adsorbate-free Al(111), surface Al atom (bonded to 8 Al, and to Ru of the adsorbate; 0.1 Å below the adsorbate-free surface's top heavy atom; one of 2 alike) beside the adsorbed product of the step RuCp2 → Ru(C5H5)* + C5H5*, surface coverage 0.91 nm⁻² by r²SCAN ΔSCF on r²SCAN+rVV10 geometries (remark: its lab check passed, but had no case like this; the product may have lower forms) -> BE(Al 2p3/2) relative to the Fermi edge with single-line experimental calibration 72.16 eV, Al 2p3/2 binding energy shift relative to the substrate peak -0.49 eV, initial-state contribution to the Al 2p3/2 core-level shift relative to the substrate peak -0.60 eV, core-hole screening contribution to the Al 2p3/2 BE shift relative to the substrate signal 0.11 eV
clean α-Al₂O₃(0001), surface Al atom (bonded to 3 O and H; 0.3 Å above the adsorbate-free surface's top heavy atom) beside intact adsorbed BH3, surface coverage 0.73 nm⁻² by r²SCAN ΔSCF on r²SCAN+rVV10 geometries (remark: its lab check passed, but had no case like this; its calibration, in a metal, may not carry over) -> BE(Al 2p3/2) relative to E_vac of the surface prior to adsorption (single-line experimental calibration) 78.96 eV
clean (10-10) surface of AlN, surface Al atom (bonded to 3 N, and to N of the adsorbate; 0.1 Å above the adsorbate-free surface's top heavy atom; one of 2 alike) beside intact adsorbed Hf(NEtMe)4, surface coverage 0.59 nm⁻² by HSE06 ΔSCF on r²SCAN+rVV10 geometries (remark: its lab check passed, but had no case like this; partly dissociated, with a bond stretched by over 18%; its calibration, in a metal, may not carry over; at best metastable, as a reacted form is lower) -> BE(Al 2p3/2) relative to E_vac of the surface prior to adsorption (single-line experimental calibration) 77.24 eV